Calculated properties

α-chromium by AM05 → net magnetization 0.00 μ_B/atom
Na2IrO3 (sodium iridate) (space group C2/m) by r2SCANh → net magnetization 0.17 μ_B/atom